compound  space group  theory  real permittivity ε′ at 633 nm  ε″(633 nm)
Sc4SnSiC2  P-6m2  DFT (r2SCAN)  -1.0  19
tetragonal TiV<sub>2</sub>  I4/mmm  DFT (r2SCAN)  4.7  19
orthorhombic VRhAu  Cmcm  DFT (r2SCAN)  1.6  37
rhombohedral CaLa<sub>2</sub>Rh<sub>9</sub>  R-3m  DFT (r2SCAN)  -8.5  28
tetragonal BaIn<sub>2</sub>Al<sub>2</sub>  P4/nmm  DFT (r2SCAN)  2.2  30
tetragonal Ba<sub>2</sub>Zn<sub>4</sub>SnSi<sub>3</sub>  P4mm  DFT (r2SCAN)  8.7  21
Ti3Ir2Pd  P4/mmm  DFT (r2SCAN)  7.0  20
Nd2RhSi3  P6/mmm  DFT (r2SCAN)  2.3  17
hexagonal Sc<sub>8</sub>Te  P-62m  DFT (r2SCAN)  -0.43  22
cubic MgHfRhCu  F-43m  DFT (r2SCAN)  -0.01  7.2
tetragonal Ca<sub>2</sub>Ni<sub>3</sub>GaAs<sub>4</sub>  P-4m2  DFT (r2SCAN)  1.3  10
BaAg5Cd  I-4m2  DFT (r2SCAN)  -16  11
trigonal AuIn<sub>2</sub>Te<sub>4</sub>  P3m1  r2SCAN+rVV10  9.1  8.4
tetragonal Sc<sub>2</sub>Pt<sub>9</sub>Ag  P4/mmm  DFT (r2SCAN)  11  26
monoclinic PdSeS  C2/m  DFT (r2SCAN)  6.9  16
tetragonal Ag<sub>2</sub>AuSiSe<sub>4</sub>  I-42m  r2SCAN+rVV10  6.3  2.9
orthorhombic Pd<sub>2</sub>InGa<sub>5</sub>  Immm  DFT (r2SCAN)  -14  23
hexagonal Ni<sub>3</sub>Al<sub>9</sub>Si  P6<sub>3</sub>/mmc  DFT (r2SCAN)  -20  33
tetragonal La<sub>7</sub>BiSb<sub>2</sub>N<sub>2</sub>  I4/mmm  r2SCAN+rVV10  3.7  4.6
Sc4Pd2Ga5  P2/m  DFT (r2SCAN)  -6.8  16
YSc2As3  P-3m1  DFT (r2SCAN)  8.6  13
ThRu2SiC  Cmcm  DFT (r2SCAN)  5.4  19
rhombohedral Bi<sub>3</sub>P  R3m  r2SCAN+rVV10  -1.0  44
tetragonal Sr<sub>2</sub>MnO<sub>3</sub>Cl  P4/nmm  r2SCAN+U  3.6  0.86